Computed values

* a-InGaZnO (In:Ga:Zn = 1:3:6), Ga atom (bonded to 4 O; 3.58 Å from the defect) at an O vacancy holding one H (charge -1; as H on metal; the missing O was bonded to 4 Zn; nearest metals Zn at 1.6 Å, Zn at 1.8 Å, Zn at 1.8 Å, Zn at 2.3 Å and Zn at 3.1 Å): DFT (r2SCAN) (remark: not checked against measurements; a learned potential made the glass; metals trap two of the electrons, and in HSE06 such forms are almost never as stable as charge +1; without the cell's charged background, about 0.2 eV higher per unit of positive charge; with the core hole its sign may differ) Ga 1s XPS binding energy shift (initial-state approximation) referenced to the mean of all Ga sites in the defect-free film 0.27 eV, initial-state Ga 1s core-level binding energy shift relative to the same atom in the defect-free structure -0.06 eV
* hexagonal La2O3, Co atom occupying a La lattice site (Co_La), net spin moment: 6 μB for charge +2, 5 μB for charge +1: hybrid DFT (HSE06) (remark: the same atoms are lower as another defect; the spin is unsure; such energies were too low in their lab check) vertical photoluminescence energy for electron capture at charge +2 3.47 eV
* reaction MoCp2Cl2* + H* → MoCp2Cl* + HCl* on Mo(110): harmonic transition-state theory on RPBE//rev-vdW-DF2 (remark: the barrier may be far too high, as the path may not begin at the reactant's lowest pose; the path's real top is probably higher; probably too high; only an estimate, as no saddle converged) log10 k_fwd (s⁻¹ per site, unit coverages) at 200 °C -13.4, log10 k_fwd (s⁻¹ per site, unit coverages) at 300 °C -8.4, log10 k_fwd (s⁻¹ per site, unit coverages) at 400 °C -4.9
* aqueous cleavage of the Ge-H bond of GeH2(GeH3)-H (a cluster model of germanium) by F⁻ with NH4⁺, adduct-free direct pathway, 1 M etchant as a preformed complex, 3 added explicit waters: r2SCAN-D4/SMD//B3LYP-D4 (remark: this method missed its lab check; the change with temperature is unreliable; ωB97M-V's barriers for Ge and SiGe are far above those from measured etch rates) log10(k_Eyring/s⁻¹) per bond at 80 °C with 1 mol/L pre-associated etchant -8.0